Simulation summary

We ran r²SCAN on ordered InP0.4As0.6(100) (#119) (8.5 Å film) and found that its surface energy per unit area is 0.62 J/m^2.

We ran HSE06 on NiRu2(001) (#63) (6.3 Å film) (remark: doubtful: it includes the strain energy of another functional's geometry) and found that its surface energy per unit area is 2.53 J/m^2.

When the (100) surface of Pd13Si2 (P-1) (9.7 Å film) is calculated with r2SCAN+SOC (remark: doubtful: it includes the strain energy of another functional's geometry), the surface energy per unit area is 1.73 J/m^2.

We ran MACE-MPA-0 (machine-learned potential) on tetragonal strontium tungsten oxide(101) (9.8 Å film) and found that its surface energy per unit area is 0.66 J/m^2.

We ran PBEsol+D3(BJ) on the (100) surface of SrO2 (Immm) (10.5 Å film) (remark: doubtful: it includes the strain energy of another functional's geometry) and found that its surface energy per unit area is 1.07 J/m^2.

When NiRh5(110) (#123) (5.7 Å film) is calculated with SevenNet-l3i5 (machine-learned potential), the surface energy per unit area is 1.93 J/m^2.

When the (001) surface of LiCdBO3 (P-1) (5.5 Å film) is calculated with rVV10 (remark: doubtful: it includes the strain energy of another functional's geometry), the surface energy per unit area is 0.49 J/m^2.

We ran r2SCAN+D3(BJ) on AlZn3(110) (#123) (5.9 Å film) and found that its surface energy per unit area is 1.34 J/m^2.

When Al7Ag3(110) (#12) (8.7 Å film) is calculated with r²SCAN, the surface energy per unit area is 0.85 J/m^2.

We ran PBEsol on Ga2Ir4SrGe4(001) (#121) (4.5 Å film) and found that its surface energy per unit area is 1.73 J/m^2.

We ran HSE06 on Ir5MoTi4(110) (#123) (8.1 Å film) (remark: doubtful: it includes the strain energy of another functional's geometry) and found that its surface energy per unit area is 2.64 J/m^2.

We ran N12 on NiIr8(100) (#139) (8.1 Å film) and found that its surface energy per unit area is 3.12 J/m^2.

When PdCo4(11-20) (#166) (6.3 Å film) is calculated with r²SCAN, the surface energy per unit area is 2.09 J/m^2.

We ran HSE06 on CdPb2SeTe2(010) (#44) (6.2 Å film) (remark: doubtful: it includes the strain energy of another functional's geometry) and found that its surface energy per unit area is 0.08 J/m^2.

When Ru5V3(100) (#55) (10.4 Å film) is calculated with r²SCAN, the surface energy per unit area is 3.19 J/m^2.

When the (100) surface of Y2IrNi (P21/m) (10.4 Å film) is calculated with HSE06 (remark: doubtful: it includes the strain energy of another functional's geometry), the surface energy per unit area is 0.96 J/m^2.

In experiments on ZrO2 (amorphous), the mean surface energy is 0.7 J/m² (surface enthalpy, derived from experimental data). We ran r²SCAN on orthorhombic-I zirconium(IV) oxide(010) (5.0 Å film) and found that its surface energy per unit area is 1.71 J/m^2.

We ran r²SCAN on InLa2Ge(010) (#38) (6.9 Å film) (remark: doubtful: the cell's symmetry or starting geometry may have kept it from a lower structure) and found that its surface energy per unit area is 1.14 J/m^2.

When the (100) surface of HfTiNi2 (P21/m) (14.2 Å film) is calculated with r2SCAN+rVV10, the surface energy per unit area is 2.07 J/m^2.

When the (101) surface of V5MnRu4 (P4/mmm) (11.5 Å film) is calculated with r2SCAN+rVV10 (remark: doubtful: it includes the strain energy of another functional's geometry), the surface energy per unit area is 3.34 J/m^2.

We ran r2SCAN+rVV10 on CoIr(11-20) (#187) (5.3 Å film) and found that its surface energy per unit area is 3.20 J/m^2.

When CuRh4Zr5(110) (#123) (7.0 Å film) is calculated with PET-OMAD-S (machine-learned potential), the surface energy per unit area is 1.55 J/m^2.

We ran r2SCAN+D3(BJ) on RuZr5(110) (#123) (9.2 Å film) and found that its surface energy per unit area is 1.93 J/m^2.

We ran r2SCAN+rVV10+SOC on PdHfSi2(010) (#26) (13.9 Å film) (remark: doubtful: it includes the strain energy of another functional's geometry) and found that its surface energy per unit area is 2.82 J/m^2.

When IrPrGe(010) (#62) (4.4 Å film) is calculated with PBEsol+SOC, the surface energy per unit area is 1.24 J/m^2.

We ran r2SCAN+SOC on In4Hf3(110) (#127) (14.3 Å film) (remark: doubtful: it includes the strain energy of another functional's geometry) and found that its surface energy per unit area is 1.13 J/m^2.

When the (110) surface of La5Ag4Sn (P4/mmm) (10.5 Å film) is calculated with PET-OMat-S (machine-learned potential), the surface energy per unit area is 0.61 J/m^2.

When YB(100) (#63) (7.0 Å film) is calculated with PET-MAD-S 1.6 (machine-learned potential), the surface energy per unit area is 1.89 J/m^2.

We ran PBEsol+SOC on Ag2TbSi2(100) (#139) (4.1 Å film) and found that its surface energy per unit area is 1.41 J/m^2.

When the (100) surface of Zr2Ni2Sb (P4/mbm) (10.2 Å film) is calculated with HSEsol (remark: doubtful: it includes the strain energy of another functional's geometry), the surface energy per unit area is 1.94 J/m^2.

When BiGaPd2Ti2(110) (#122) (6.5 Å film) is calculated with PBEsol, the surface energy per unit area is 1.59 J/m^2.

We ran r²SCAN on Al2Zn2Ca(110) (#129) (8.3 Å film) and found that its surface energy per unit area is 1.11 J/m^2.